Calculated properties

DFT-HSE06 run on Zn3In in Cmcm, no. 63, (010) face, 12.6 Å film finished: work function Φ = 4.12 eV
DFT-r2SCAN run on V2MoMn in Fm-3m, no. 225, substitutional Zn on the Mn site, 1 in 8 finished: density of states within about 0.4 eV of the Fermi energy = 0.662 states/eV per atom
DFT (LDA) run on Zr2Cu2Zn in P4/mbm, no. 127, neutral Zr vacancy, 30-atom cell finished: density of states within about 0.4 eV of the Fermi energy = 0.947 states/eV per atom
optB88-vdW run on LaNiGeN in P4/nmm, (100) surface, 3.8 Å film finished: density of states within about 0.2 eV of the Fermi energy = 0.270 states/eV per atom
DFT-HSE06 run on CdO in P63mc, no. 186, neutral H interstitial, 32-atom cell, O-rich (remark: doubtful: it includes the strain energy of another functional's geometry) finished: formation energy E_f = 0.05 eV
DFT-PBEsol run on NaHgPS4 in I-4, no. 82, (100) face, 12.7 Å film (remark: doubtful: the cells may differ in a second way, such as a distortion that only some of them made, so their differences needn't come from the stated change) finished: ionisation energy = 5.64 eV
DFT-HSE06 run on PdGeS2Se in C2/m finished: computed band gap = 2.05 eV
SOGGA run on Fr2HCl in R-3m, no. 166, neutral Cl vacancy, 28-atom cell (remark: doubtful: the moment doesn't fit the electron count, so bands are partly filled on this k-mesh) finished: total spin moment m_s of the cell = 0.753 μ_B, maximum spin magnetic moment on a single atom = 0.013 μ_B
DFT-r2SCAN run on Al2BP2As in I-4m2, no. 119 finished: m_e* = 0.34 m₀
DFT-PBEsol run on Cd3Ga2HfO8 in P1, no. 1, substitutional Cu on the Cd site (site 3 of 3), 1 in 6 (remark: doubtful: it relaxed to a cell whose proportions differ from the given one's by over 8%) finished: total spin moment m_s of the cell = 1 μ_B, maximum spin magnetic moment on a single atom = 0.568 μ_B
DFT-HSE06 run on V2MoAu in P4/nmm, no. 129, (001) face, 12.3 Å film finished: work function Φ = 4.91 eV
DFT-HSE06 run on In3AlAs2Sb2 in Pmm2, Ge substituting for Sb (next to 4 In), 1 in 8 finished: computed maximum bandgap in the neighbourhood of the Fermi energy = 0.309 eV, computed energy gap between occupied and unoccupied states = 0.000 eV
MACE-MPA-0 (machine-learned potential) run on Zr2Ti2Cr3N7 in R3m, no. 160 finished: stiffness matrix element C44 = 119.6 GPa, Poisson's ratio from the Hill-averaged bulk and shear moduli = 0.285
DFT-HSE06 run on ordered Cd0.5Zn0.375Hg0.125Se0.5Te0.5 in Cm, no. 8 (remark: doubtful: it includes the strain energy of another functional's geometry) finished: mixing energy relative to CdZnSeTe and CdHgSeTe in the R3m structure = -3.358 meV per atom
DFT-HSE06 run on In2BiSbTe4 in P2/m, no. 10, neutral In-on-Bi antisite, 32-atom cell finished: computed energy gap between occupied and unoccupied states = 0.000 eV
DFT-r2SCAN run on BaAg2HfSe4 in I222, no. 23, (100) face, 10.0 Å film finished: nearest-neighbor distance averaged over all atoms = 2.654 Å, extent of the slab's atomic coordinates along the surface normal = 10.34 Å, separation of the closest pair of atoms = 2.495 Å